We ran r2SCAN ΔSCF on r2SCAN+rVV10 geometries on a C atom (in a molecule with no bond to the surface; bonded to H, 2 C and Ru; one of 5 alike) of intact adsorbed (2,4-dimethylpentadienyl)(ethylcyclopentadienyl)ruthenium on am-SiO₂ with a surface OH concentration of 4.1 per nm² (coverage 0.69 per nm²) (remark: not checked against measurements; one small patch, and a learned potential made the glass; the surface is metastable, as it has a lower form) and found that its core-level C 1s binding-energy shift (relative to C bonded to H, 2 C and Ru in gaseous Ru(EtCp)(dmpd), 1.43, 1.43 and 2.22 Å from its heavy neighbours) is 0.12 eV, its initial-state part of the C 1s shift (relative to C bonded to H, 2 C and Ru in gaseous Ru(EtCp)(dmpd), 1.43, 1.43 and 2.22 Å from its heavy neighbours) is 0.75 eV and its final-state (screening) part of the C 1s shift (relative to C bonded to H, 2 C and Ru in gaseous Ru(EtCp)(dmpd), 1.43, 1.43 and 2.22 Å from its heavy neighbours) is -0.63 eV.